Computed values

formula, symmetry, method, result
ZnGa2Sn2, "P4/mbm, no. 127", r2SCAN meta-GGA, main component V_zz of the EFG tensor at Zn 7.43 ×10²¹ V/m²; EFG asymmetry (Zn) 0.00; Zn quadrupolar coupling magnitude 21.9 MHz; max. NQR freq. (Zn) 6.57 MHz; main component V_zz of the EFG tensor at Ga -3.11 ×10²¹ V/m²; EFG asymmetry (Ga) 0.72
Rh2CrGa, "Fm-3m, no. 225", r2SCAN meta-GGA, Drude plasma energy ħΩ_p 2.15 eV; rms electron group velocity at E_F 1.67 ×10⁵ m/s; resistivity–mean free path product (ρλ) 19.6 ×10⁻¹⁶ Ω m²
CrRuRh2, "Pmm2, no. 25", r2SCAN meta-GGA, main component V_zz of the EFG tensor at Cr 0.36 ×10²¹ V/m²; EFG asymmetry (Cr) 1; Cr quadrupolar coupling magnitude 1.30 MHz; max. NQR freq. (Cr) 0.751 MHz; main component V_zz of the EFG tensor at Ru 1.31 ×10²¹ V/m²; EFG asymmetry (Ru) 0.44
Mg2Ir3Ge2, "R-3m, no. 166", r2SCAN meta-GGA, small-sphere absorption in water over the 400–700 nm range 17 μm²/μm³; small-sphere absorption in water over the 700–1350 nm range 6.0 μm²/μm³
Y5Ni6, "Cmmm, no. 65", r2SCAN meta-GGA, "unscreened plasma energy of the conduction electrons 3.31 eV; minimum principal-axis bare plasma energy ħω_p,min 2.09 eV; lowest plasmon energy 9.01 eV; Q_LSP (−ε′/ε″) at 633 nm 0.25; total solar absorptance of an opaque surface 39 %; visible light transmittance of a 10 nm film 22 %"
Mn2NiN, "P63/mmc, no. 194", r2SCAN meta-GGA, 3d orbital population per Mn atom (occupied states) 5.5; occupied Mn 3d band centre relative to E_F -3.21 eV; 3d orbital population per Ni atom (occupied states) 8.8; occupied Ni 3d band centre relative to E_F -1.84 eV; 2p orbital population per N atom (occupied states) 4.4; occupied N 2p band centre relative to E_F -5.62 eV
Cs2CaPuCl6, Fm-3m, r²SCAN+rVV10, formation energy per atom -2.49 eV per atom
Ag3Ga(PO4)2, "C2/m, no. 12", r2SCAN meta-GGA, VB1–VB2 splitting 0.36 eV
ordered Mg1.5Zn0.5Ag, "P4/mmm, no. 123", r2SCAN meta-GGA, cell volume per atom 17.8 Å³/atom
Li3Mg2TaO6, C2/m, r²SCAN shifted to the HSE06 gap, photon energy hν at the 1 per micron onset of direct absorption 6.23 eV; calculated absorption edge offset above E_g 0.25 eV; photon energy hν at the 10 per micron onset of direct absorption 6.44 eV; direct absorption coefficient at 589 nm 0.00 per μm; ideal solar cell efficiency for a 0.5 μm thick absorber with direct absorption only 0.0 %
Ag5BiF8, I-4m2, r2SCAN meta-GGA, Pugh's ratio B/G 8.84; longitudinal acoustic velocity 3.58 km/s; transverse speed of sound 1.12 km/s; average sound velocity 1.28 km/s; Debye temperature 155 K; minimal lattice thermal conductivity (k_min) 0.54 W/(m K)
CrP2, "Cmc21, no. 36", r2SCAN meta-GGA, first-neighbor distance r(P–P) 2.16 Å; minimum Cr–P interatomic distance 2.34 Å
Sc2Cu3Zn, "P63/mmc, no. 194", r2SCAN meta-GGA, Cu quadrupolar coupling magnitude 10.4 MHz; max. NQR freq. (Cu) 5.20 MHz
FeSc2S4, "Fd-3m, no. 227", r2SCAN meta-GGA, formation energy per atom -1.70 eV per atom
Ba2MnS4, "Pnma, no. 62", r²SCAN+rVV10, cell volume per atom 25.6 Å³/atom
ZrTa4Nb, "P-3m1, no. 164", r2SCAN meta-GGA, main component V_zz of the EFG tensor at Zr -0.72 ×10²¹ V/m²; EFG asymmetry (Zr) 0.00; Zr quadrupolar coupling magnitude 3.08 MHz; max. NQR freq. (Zr) 0.925 MHz; main component V_zz of the EFG tensor at Nb 4.67 ×10²¹ V/m²; EFG asymmetry (Nb) 0.00